First-principles data

compound  system  functional  remark  298 K reaction enthalpy [eV]
reaction Cu(hfac)(vtms)(g) + 3 AlH3(N(CH3)3)(g) → CuAl2(s) + AlH2(hfac)(g) + vtms(g) + 3 N(CH3)3(g) + 7/2 H2(g)  hfac: hexafluoroacetylacetonate, vtms: vinyltrimethylsilane, SiC5H12  CCSD(T) with measured sublimation enthalpies and rev-vdW-DF2's formation energy of the solid  -  -0.87
reaction Ni(CH2CHCH2)Cp(g) + 3 H2(g) → Ni(s) + 4 C2H4(g)  -  CCSD(T) with measured sublimation enthalpies  -  0.05
the reaction Mo(CH2CHCHCH2)3(g) + 2 (CH3)3CNH2(g) → Mo(s) + 2 CH3C(CH2)CH3(g) + 4 CH3CHCH2(g) + N2(g)  -  ωB97M(2) with measured sublimation enthalpies  the same calculation in ωB97M-V missed its lab check  -0.33
reaction 2 Ni(dmap)2(g) + 7 Al(CH3CH(CH2)CH3)3(g) → Ni2Al3(s) + 4 Al(CH3CH(CH2)CH3)2(dmap)(g) + 13 CH3C(CH2)CH3(g) + 13/2 H2(g)  dmap: 1-dimethylamino-2-propoxide  ωB97M-V with measured sublimation enthalpies and rev-vdW-DF2's formation energy of the solid  this method missed its lab check  -3.05
the reaction 3 [AlH(CH3)2]2(g) + 1/2 [ScI3]2(g) → Al3Sc(s) + 3 AlI(g) + 3 H2(g) + 12 CH3(g)  -  CCSD(T) with measured sublimation enthalpies and rev-vdW-DF2's formation energy of the solid  -  27.01
reaction Ti(C6H6)2(g) + 2 SiH3N(CH3)2(g) → TiSi2(s) + C6H6(g) + 2 CH3NCH2(g) + 3 C2H2(g) + 4 H2(g)  -  ωB97M-V with measured sublimation enthalpies and rev-vdW-DF2's formation energy of the solid  this method missed its lab check  6.55
reaction Cu(hfac)(cod)(g) + 2 AlH3(N(CH3)3)(g) → CuAl(s) + AlH2(hfac)(g) + cod(g) + 2 N(CH3)3(g) + 2 H2(g)  cod: 1,5-cyclooctadiene, hfac: hexafluoroacetylacetonate  ωB97M-V with measured sublimation enthalpies and rev-vdW-DF2's formation energy of the solid  this method missed its lab check  -1.24
reaction Sc(Me-amd)3(g) + SiH4(g) → ScSi(s) + 3 C2H4(g) + 6 HCN(g) + 13/2 H2(g)  Me-amd: N,N'-dimethylacetamidinate  ωB97M-V with measured sublimation enthalpies and rev-vdW-DF2's formation energy of the solid  this method missed its lab check  12.25
the reaction WOCl4(g) + 3 SiH(CH3)3(g) → W(s) + 5/2 SiCl(CH3)3(g) + 1/2 SiCl3CH3(g) + CO(g) + 3 H2(g)  -  CCSD(T) with measured sublimation enthalpies  -  -1.33
reaction MoOCl4(g) + 3 SiH3N(CH3)2(g) → MoSi2(s) + SiCl4(g) + 3 CH3NCH2(g) + 5 H2(g) + H2O(g)  -  ωB97M(2) with measured sublimation enthalpies and rev-vdW-DF2's formation energy of the solid  the same calculation in ωB97M-V missed its lab check  -1.09
the reaction Rh(acac)(cod)(g) + 1/2 CH3OH(g) → Rh(s) + cod(g) + Hacac(g) + 1/2 HCHO(g)  Hacac: acetylacetone (enol), acac: acetylacetonate, cod: 1,5-cyclooctadiene  ωB97M(2) with measured sublimation enthalpies  the same calculation in ωB97M-V missed its lab check  0.58
reaction CoCp2(g) + 2 SiH4(g) → CoSi2(s) + 5 C2H2(g) + 4 H2(g)  -  ωB97M(2) with measured sublimation enthalpies and rev-vdW-DF2's formation energy of the solid  the same calculation in ωB97M-V missed its lab check  8.52
the reaction Ni(iPr-amd)2(g) + 4 SiH2Cl2(g) → NiSi2(s) + 2 SiCl2(g) + 6 C2H4(g) + 4 HCN(g) + 5 H2(g) + 4 HCl(g)  iPr-amd: N,N'-diisopropylacetamidinate  ωB97M-V with measured sublimation enthalpies and rev-vdW-DF2's formation energy of the solid  this method missed its lab check  14.89
the reaction 5 Al(CH3CH(CH2)CH3)3(g) + NiCp2(g) → NiAl3(s) + 2 Al(CH3CH(CH2)CH3)2Cp(g) + 11 CH3C(CH2)CH3(g) + 11/2 H2(g)  -  ωB97M(2) with measured sublimation enthalpies and rev-vdW-DF2's formation energy of the solid  the same calculation in ωB97M-V missed its lab check  5.34
the reaction 3/2 [Cu(iPr-amd)]2(g) + 4 Al(CH3)3(g) → Cu3Al(s) + 3 Al(iPr-amd)(CH3)2(g) + 3 C2H4(g) + 3 H2(g)  iPr-amd: N,N'-diisopropylacetamidinate  ωB97M-V with measured sublimation enthalpies and rev-vdW-DF2's formation energy of the solid  this method missed its lab check  -3.82
reaction Co(CH2CHCH2)(CO)3(g) + 3/8 (CH3)3CNH2(g) → Co(s) + 3/8 CH3C(CH2)NH2(g) + 13/8 CH2CCH2(g) + 3/2 CO2(g)  -  ωB97M-V with measured sublimation enthalpies  this method missed its lab check  0.35